Calculated properties

r2SCAN+rVV10 gives KTl2OsBr8 (P2/m, #10) a minimum osmium–bromine bond distance d_min of 2.46 angstrom, a minimum thallium–bromine bond distance d_min of 3.02 angstrom and a minimum potassium–bromine bond distance d_min of 3.36 angstrom.
r2SCAN meta-GGA gives ScFeRh2 (Fm-3m, #225) an unscreened Drude plasma energy of 3.95 eV, a position of the lowest plasmon resonance of 9.72 eV, a fraction of incident sunlight absorbed by an opaque specimen of 42 %, a VLT (10 nm film) of 21 % and an absorptive part ε2 of the interband dielectric function averaged from 800 to 2500 nm of 36.
r2SCAN meta-GGA predicts that Pd4Ag3Sn (I4/mmm, #139) has an enthalpy of formation of -0.3 eV per atom.
r2SCAN+rVV10 gives NaAgUSe3 (Cmcm, #63) a mean Bader basin volume V_Bader of Na of 10.7 Å3, a mean Bader basin volume V_Bader of Ag of 20.5 Å3, a mean Bader basin volume V_Bader of U of 20.6 Å3 and a mean Bader basin volume V_Bader of Se of 33.2 Å3.
r2SCAN meta-GGA gives La2Pt2Zn15 (R-3m, #166) a N(EF) including spin-orbit coupling of 0.35 per eV per atom and an atomization energy per atom with SOC of 2.51 eV per atom.
r2SCAN meta-GGA predicts that Y6ZnSi2 (Immm, #71) has a worst-axis ρ0λ of 68.7 ×10⁻¹⁶ Ω m².
r2SCAN meta-GGA gives Sr2Ni2Ir (Immm, #71) an unscreened Drude plasma energy of 3.58 eV, a minimum unscreened plasma energy over polarizations of 1.19 eV, a position of the lowest plasmon resonance of 6.99 eV, a plasmonic FOM (−Re ε/Im ε) at 633 nm of 0.01, a fraction of incident sunlight absorbed by an opaque specimen of 48 % and a VLT (10 nm film) of 32 %.
r2SCAN meta-GGA gives TiNb3Mn4 (P4/mmm, #123) an imaginary part of the dielectric constant due to interband transitions at 0.5 eV of 14, an imaginary part of the dielectric constant due to interband transitions at 0.75 eV of 13, an imaginary part of the dielectric constant due to interband transitions at 1 eV of 16, an imaginary part of the dielectric constant due to interband transitions at 1.25 eV of 22, an imaginary part of the dielectric constant due to interband transitions at 1.5 eV of 31 and an imaginary part of the dielectric constant due to interband transitions at 2 eV of 45.